Crystal & Symmetry & Functional & Result \\
\hline
C$_{16}$H$_{18}$O$_2$S & P2$_1$ & r2SCAN+rVV10 & minimum C–H interatomic distance 1.08 Å; minimum C–O interatomic distance 1.36 Å; nearest-neighbour C–C distance 1.38 Å; minimum C–S interatomic distance 1.77 Å \\
Zr$_2$RuPt$_3$Si$_4$ & P$\bar{4}$m2 & r²SCAN & minimum Pt–Si interatomic distance 2.36 Å; minimum Ru–Si interatomic distance 2.41 Å; minimum Zr–Si interatomic distance 2.91 Å \\
Li$_2$AgAsO$_4$ & I$\bar{4}$2m & r²SCAN & minimum As–O interatomic distance 1.70 Å; minimum Li–O interatomic distance 2.00 Å; minimum Ag–O interatomic distance 2.35 Å \\
KTaS$_5$ & P2$_1$/c & r²SCAN & nearest-neighbour S–S distance 2.06 Å; minimum Ta–S interatomic distance 2.45 Å; minimum K–S interatomic distance 3.24 Å \\
Ti2Rh3Zn2 & C2/m & r²SCAN & minimum Ti–Rh interatomic distance 2.53 Å; nearest-neighbour Zn–Zn distance 2.54 Å; minimum Rh–Zn interatomic distance 2.60 Å \\
Pd$_{13}$In$_3$ & Amm2 & r²SCAN & minimum Pd–In interatomic distance 2.72 Å; nearest-neighbour Pd–Pd distance 2.74 Å \\
TaNiB$_2$ & Pnma & r²SCAN & nearest-neighbour B–B distance 1.80 Å; minimum Ni–B interatomic distance 2.02 Å; minimum Ta–B interatomic distance 2.39 Å \\
Ca$_4$GeP$_4$ & P4$_2$/nmc & r²SCAN & minimum Ge–P interatomic distance 2.34 Å; minimum Ca–P interatomic distance 2.91 Å \\
ordered Zr$_{0.5}$Ti$_{0.5}$CrFe & Cm & r²SCAN & nearest-neighbour Cr–Cr distance 2.33 Å; minimum Cr–Fe interatomic distance 2.37 Å; minimum Ti–Cr interatomic distance 2.69 Å; minimum Ti–Fe interatomic distance 2.71 Å; minimum Zr–Cr interatomic distance 2.92 Å; minimum Zr–Fe interatomic distance 2.92 Å \\
Ca6Sn2ON & Fm-3m & r²SCAN & minimum Ca–N interatomic distance 2.40 Å; minimum Ca–O interatomic distance 2.45 Å; minimum Ca–Sn interatomic distance 3.43 Å \\
Nb$_3$Te$_5$ & P1 & r2SCAN+rVV10 & minimum Nb–Te interatomic distance 2.68 Å \\
Ti$_3$ON & R3c & r²SCAN & minimum Ti–N interatomic distance 2.06 Å; minimum Ti–O interatomic distance 2.07 Å \\
NiPd$_8$Au$_2$ & P$\bar{1}$ & r²SCAN & nearest-neighbour Pd–Pd distance 2.69 Å; minimum Ni–Pd interatomic distance 2.70 Å; minimum Pd–Au interatomic distance 2.75 Å \\
Sc$_4$Pd$_9$Al$_{24}$ & P$\bar{1}$ & r²SCAN & minimum Pd–Al interatomic distance 2.45 Å; minimum Sc–Al interatomic distance 2.98 Å \\
EuMn$_2$P$_2$ & P$\bar{3}$m1 & r²SCAN & minimum Mn–P interatomic distance 2.40 Å; minimum Eu–P interatomic distance 3.00 Å \\
Li5IrO4 & C2/m & r²SCAN & minimum Li–O interatomic distance 1.94 Å; minimum Ir–O interatomic distance 1.97 Å \\
CaRh$_2$Al$_3$ & Cmcm & r²SCAN & minimum Rh–Al interatomic distance 2.46 Å; minimum Ca–Al interatomic distance 3.12 Å \\
Na$_3$NpPu$_3$S$_8$ & R$\bar{3}$m & r2SCAN+rVV10 & minimum Np–S interatomic distance 2.70 Å; minimum Pu–S interatomic distance 2.80 Å; minimum Na–S interatomic distance 2.92 Å \\
C$_{15}$H$_{12}$F$_3$N$_3$ & P$\bar{1}$ & r2SCAN+rVV10 & minimum C–H interatomic distance 1.08 Å; minimum C–N interatomic distance 1.33 Å; minimum C–F interatomic distance 1.34 Å; nearest-neighbour N–N distance 1.34 Å; nearest-neighbour C–C distance 1.36 Å \\
NaBeInF$_4$ & P2$_1$/m & r2SCAN+rVV10 & minimum Be–F interatomic distance 1.51 Å; minimum Na–F interatomic distance 2.25 Å; minimum In–F interatomic distance 2.46 Å \\
Ba$_3$Lu$_2$OsO$_9$ & P$\bar{3}$m1 & r²SCAN & minimum Os–O interatomic distance 1.93 Å; minimum Lu–O interatomic distance 2.11 Å; minimum Ba–O interatomic distance 2.89 Å \\
Ac$_2$PuH$_8$ & Immm & r²SCAN & minimum Pu–H interatomic distance 2.32 Å; minimum Ac–H interatomic distance 2.48 Å; nearest-neighbour H–H distance 2.50 Å \\
V$_{10}$Ge$_7$ & P$\bar{3}$1m & r²SCAN & minimum V–Ge interatomic distance 2.39 Å; nearest-neighbour V–V distance 2.52 Å \\
Tl2CaP4O12 & I-4 & r²SCAN & minimum P–O interatomic distance 1.48 Å; minimum Ca–O interatomic distance 2.45 Å; minimum Tl–O interatomic distance 2.83 Å \\